With r2SCAN, we obtain for Rb2Pu3TiO12 (space group R-3m) a distance to the next valence band of its spin of 0.01 eV.
Calculations on tetragonal Mg3Pd12Ag (space group P4/mmm) with r2SCAN yield a nearest neighbours (Mg–Pd) of 2.77 Å, a nearest neighbours (Pd–Pd) of 2.77 Å and a nearest neighbours (Pd–Ag) of 2.78 Å.
With r2SCAN+rVV10, we obtain for rhombohedral TlScIn2Cl6 (space group R-3) an electron mass (in the ab plane) of 2.1 m_e and an electron mass (along c) of 0.97 m_e.
With r2SCAN, we obtain for tetragonal Sc4AsS4 (space group I4/m) a colour CIELAB (L*) of 62, a colour CIELAB (a*) of -5, a colour CIELAB (b*) of 1 and a colour CIELAB (C*) of 5.
With r2SCAN, we obtain for monoclinic Zr2FeGe (space group P21/m) a log moment slope with log volume of 1.34 and a hydrostatic bulk modulus of 125 GPa.
With r2SCAN, we obtain for tetragonal CuAg3Zn4 (space group P4/mmm) a nearest neighbours (Cu–Zn) of 2.53 Å and a nearest neighbours (Ag–Zn) of 2.74 Å.
With r2SCAN, we obtain for tetragonal NbRu3 (space group I4/mmm) a mean Bader charge (Nb) of 1.29 e and a mean Bader charge (Ru) of -0.43 e.
With r2SCAN, we obtain for BaCoAgP (space group P4/nmm) (remark: metallic, and in good metals electrons carry most of the heat) a bulk over shear modulus of 2.32, a longitudinal sound speed of 3.75 km/s, a transverse sound speed of 1.96 km/s, a mean sound speed of 2.20 km/s, a Debye temperature of 234 K and a minimum lattice thermal conductivity of 0.55 W/(m K).
With r2SCAN, we obtain for orthorhombic Ba3Y2H2O5 (space group Imm2) a formation energy of -2.71 eV/atom.
Calculations on CaAcAsH2 (space group Cmcm) with r2SCAN + spin-orbit coupling yield a valence spin splitting of 0.00 meV, a valence spin splitting coefficient α of 0.00 eV Å, a conduction spin splitting of 0.00 meV and a conduction spin splitting coefficient α of 0.00 eV Å.
With r2SCAN+U+rVV10, we obtain for trigonal CaPbVCl6 (space group P-31c) a largest spin moment within a sphere of 2.49 μB.
Calculations on orthorhombic HfMnSi (space group Pnma) with r2SCAN yield a mean Bader charge (Hf) of 1.45 e, a mean Bader charge (Mn) of 0.05 e and a mean Bader charge (Si) of -1.50 e.
With r2SCAN+rVV10, we obtain for K3Br2Cl (space group P-3m1) a mean Bader charge (K) of 0.84 e, a mean Bader charge (Br) of -0.83 e and a mean Bader charge (Cl) of -0.86 e.
Calculations on tetragonal Ca2Zn3InGa4 (space group P-4m2) with r2SCAN yield a plasma frequency of 5.33 eV, a rms Fermi velocity of 8.87 ×10⁵ m/s, a resistivity times mean free path of 16.7 ×10⁻¹⁶ Ω m², a lowest plasma frequency of 3.73 eV, a highest plasma frequency of 5.98 eV and a resistivity times mean free path along best axis of 13.9 ×10⁻¹⁶ Ω m².
With r2SCAN, we obtain for tetragonal Ra4PbO5 (space group I4) an electron density of states mass of 1.4 m_e, an effective density of conduction states at 300 K of 3.9e+19 per cm³, a distance to the next conduction band of 0.32 eV, a hole mass of 2.9 m_e, a hole density of states mass of 7.6 m_e and an effective density of valence states at 300 K of 5.2e+20 per cm³.
With r2SCAN+rVV10, we obtain for La4Te7 (space group P-42m) a plasma frequency of 3.52 eV, a rms Fermi velocity of 10.6 ×10⁵ m/s, a resistivity times mean free path of 44.7 ×10⁻¹⁶ Ω m², a lowest plasma frequency of 0.69 eV, a highest plasma frequency of 4.28 eV and a resistivity times mean free path along best axis of 30.6 ×10⁻¹⁶ Ω m².